First-principles data

DD-PBE0 on HSE06 geometries gives the N-Y pair (N(i)–Y(Al)) in wurtzite aluminum nitride (charge +2, spin 1/2, about C1 symmetry, nucleus: Al with 4 N at 1.82 to 1.96 Å, 2.79 Å from the atom with the most spin) (remark: the isotropic part lacks core polarization) a ²⁷Al isotropic hyperfine coupling constant of 26.8 MHz and a b(²⁷Al) = (A∥ − A_iso)/2 of 7.54 MHz.

HISS predicts that the vacancy-S pair (Vac(C)–S(C)) in 4H-silicon carbide (hk configuration on C sites, total magnetic moment 0 μ_B for q = +2 and 1 μ_B for q = +1) (remark: from an extrapolated curve; such barriers missed their lab check, and real ones can be far lower) has a classical electron-capture energy barrier from the crossing of the configuration-coordinate curves, initial charge +2 of 0.46 eV.

RPBE//rev-vdW-DF2 gives the reaction TiCpCl3* → TiCpCl2* + Cl* on Al-terminated Al3Ti(110) precovered with 5.0 C2H5 per nm² (supercell area of 1.4 nm²) (remark: the program warned about an electronic state; the layer rearranges into a higher form than its reference, and a lower one may exist; it binds differently on the clean surface) an ETS(covered) − ETS(clean), both relative to the gas phase of 1.09 eV.

optB88-vdW//rev-vdW-DF2 predicts that the reaction HCOOH* → HCO* + OH* on Ru(0001) precovered with 1.3 chd per nm² (1.59 nm² cell, chd: 1,3-cyclohexadiene) (remark: not checked against measurements; an adsorbed state may be short-lived; the search may have missed a lower arrangement of the layer) has a surface reaction energy ΔE, each adsorbate in its own cell of -0.55 eV.